First-principles data

ScZrTc4 intermetallic (F-43m, no. 216) / r2SCAN meta-GGA / mass per unit volume 8.65 g/cm^3 / energy relative to competing phases 32 meV/atom / atomization energy per atom 6.11 eV/atom / electronic density of states at the Fermi level N(EF) 1.10 per eV per atom